Simulation summary

At the HSE06 (CP2K, on a learned potential's structure) level, O hopping along Si²⁺-O-Si³⁺ at a Si(111)/SiO2 interface, model A (across 12: Si-O-Si 135°) shows a ΔE of the hop of -0.00175 eV and a migration barrier of 1.11 eV.
At the PET-MAD (a learned potential) level, S hopping along O-Si⁴⁺-O at a Si(001)/SiO2 interface, model B (around 21: Si-O-Si 150° and 141°) at -1.5% strain shows a ΔE of the hop of -0.748 eV and a migration barrier of 0.595 eV.
At the HSE06 (CP2K, on a learned potential's structure) level, S migration along the Si⁰–Si²⁺–CH2 pathway (CH2 in place of O) at the Si(110)/SiO2 interface (model H, entry 20, Si–Si distance 2.40 Å, Si–O–Si angle 129°) under +3.0% strain shows a ΔE of the hop of 1.19 eV and a migration barrier of 4.28 eV.
At the HSE06 (CP2K, on relaxed structures) level, B hopping along Sn(for Si⁰)-Ge(for Si³⁺)-O at a Si(110)/SiO2 interface, model A (entry 1: Si-Si 2.33 Å, Si-O-Si 125°) shows a ΔE of the hop of -1.62 eV and a migration barrier of 0.796 eV.
At the PET-MAD (a learned potential) level, O migration along CH2–Si⁴⁺–CH2 (each CH2 substituting for O) at the Si(001)/SiO2 interface under +7.0% strain (model A, around site 10, Si–O–Si angles 134° and 118°) shows a ΔE of the hop of -0.411 eV and a migration barrier of 3.92 eV.
At the HSE06 (CP2K, on relaxed structures) level, the Pd diffusion step at the model B Si(001)–SiO2 boundary (pathway Si3+–Si3+–O, entry 1, r(Si–Si) = 2.26 Å, θ(Si–O–Si) = 123°) with +1.4% applied strain shows a ΔE of the hop of 2.38 eV and a migration barrier of 2.38 eV.
At the r²SCAN (VASP, relaxed) level, N hopping along Si⁰-Si²⁺-CH2(for O) at a Si(110)/SiO2 interface, model A (entry 70: Si-Si 2.40 Å, Si-O-Si 157°) at +4.4% strain with charge -1 shows a ΔE of the hop of 1.05 eV and a migration barrier of 2.98 eV.
At the PET-MAD (a learned potential) level, B migrating along O-Si⁴⁺-O in a-SiO2 (model D, around site 18, Si-O-Si angles 116° and 148°) shows a ΔE of the hop of 1.22 eV and a migration barrier of 2.35 eV.
According to r²SCAN (CP2K, relaxed), Si hopping along Si³⁺-O-Si⁴⁺ at a Si(110)/SiO2 interface, model D (across 7: Si-O-Si 127°) at -3.0% strain has a ΔE of the hop of -0.564 eV and a migration barrier of 0 eV.
At the PET-MAD (a learned potential) level, P hopping along Si²⁺-S(for O)-Si⁴⁺ at a Si(001)/SiO2 interface, model B (across 29: Si-O-Si 160°) with charge +1 shows a ΔE of the hop of -0.608 eV and a migration barrier of 0.195 eV.
According to PET-MAD (a learned potential), Si hopping along Ge(for Si³⁺)-O-Si⁴⁺ at a Si(110)/SiO2 interface, model D (across 3: Si-O-Si 125°) at -3.0% strain has a ΔE of the hop of 1.39 eV and a migration barrier of 1.42 eV.
According to r²SCAN (CP2K, on a learned potential's structure), Te diffusing via O-Si⁴⁺-O in a-SiO2 (model C, site 38, Si-O-Si bond angles of 127° and 138°) has a ΔE of the hop of -1.41 eV and a migration barrier of 0.456 eV.
According to PET-MAD (a learned potential), the N diffusion step along O-Si⁴⁺-O in a-SiO2 (model A, site 2, θ(Si-O-Si) = 119°, 171°) has a ΔE of the hop of -0.054 eV and a migration barrier of 2.49 eV.
At the PET-MAD (a learned potential) level, B hopping along C(for Si⁰)-Si³⁺-O at a Si(110)/SiO2 interface, model A (entry 34: Si-Si 2.42 Å, Si-O-Si 143°) at -1.2% strain with charge +1 shows a ΔE of the hop of 1.81 eV and a migration barrier of 2.79 eV.
According to PET-MAD (a learned potential), C hopping along Si⁰-Si³⁺-O at a Si(110)/SiO2 interface, model A (entry 62: Si-Si 2.34 Å, Si-O-Si 150°) at -7.5% strain has a ΔE of the hop of 3.11 eV and a migration barrier of 3.29 eV.
At the PET-MAD (a learned potential) level, O hopping along Si⁴⁺-N(for O)-Si⁴⁺ in amorphous SiO2, model G (across 21: Si-O-Si 130°) shows a ΔE of the hop of 0.0974 eV and a migration barrier of 0.285 eV.